{"compound": "Mg3 Ni1 Pd12", "space_group": "P4/mmm", "method": "DFT-r2SCAN", "Ni–Pd nearest-neighbor distance [Å]": 2.69, "Pd–Pd nearest-neighbor distance [Å]": 2.69, "Mg–Pd nearest-neighbor distance [Å]": 2.76}
{"compound": "Co2 Cu1 Ni1", "space_group": "P4mm", "method": "DFT-r2SCAN", "Co–Ni nearest-neighbor distance [Å]": 2.45, "Co–Co nearest-neighbor distance [Å]": 2.46, "Cu–Cu nearest-neighbor distance [Å]": 2.49}
{"compound": "YHfZn4", "space_group": "Pmmm", "method": "DFT-r2SCAN", "unscreened Drude plasma energy [eV]": 4.54, "smallest principal Drude plasma energy ħω_p [eV]": 3.91, "energy of the lowest plasmon mode [eV]": 14.45, "Q_LSP (−ε′/ε″) at 633 nm": 0.36, "percentage of solar radiation absorbed by an opaque slab [%]": 44, "daylight transmittance of a 10 nm film [%]": 39}
{"compound": "K3 Se8 U1 Y3", "space_group": "R-3m", "method": "r2SCAN+rVV10", "calculated bandgap [eV]": 0.92}
{"compound": "CuRhS2", "space_group": "P21/m", "method": "DFT-r2SCAN", "splitting of the top two valence bands [eV]": 0.01}
{"compound": "Al1 P1 Si1 Sr2", "space_group": "P2_1/m", "method": "r2SCAN+rVV10", "E above hull [meV per atom]": 78, "cohesive energy of the solid [eV atom⁻¹]": 3.98, "mass density [g cm⁻³]": 3.08}
{"compound": "Y7 Zn1", "space_group": "P4/mmm", "method": "DFT-r2SCAN", "volume scaling exponent of the magnetic moment": 0.42, "modulus of hydrostatic compression [GPa]": 42.4}
{"compound": "Hf1 Pt1 Zn2", "space_group": "F-43m", "method": "DFT-r2SCAN", "average Bader volume of Hf [Å³]": 13.1, "average Bader volume of Pt [Å³]": 23.1, "average Bader volume of Zn [Å³]": 13.6}